Simulation summary

compound & symmetry & case & functional & distance between the Mo-Mo neighbours that the load stretches most (at 0% tensile strain) [Å] & distance between the Mo-Mo neighbours that the load stretches most (at 1.2% tensile strain) [Å] & distance between the Mo-Mo neighbours that the load stretches most (at 3% tensile strain) [Å] & distance between the Mo-Mo neighbours that the load stretches most (at 6% tensile strain) [Å] & distance between the Mo-Mo neighbours that the load stretches most (at 9% tensile strain) [Å] & distance between the Mo-Mo neighbours that the load stretches most (at 12% tensile strain) [Å] \\
\hline
Mo (molybdenum) & Im-3m & in uniaxial strain normal to (110), lateral lattice held & r²SCAN & 2.729 & 2.751 & 2.784 & 2.839 & 2.895 & 2.952 \\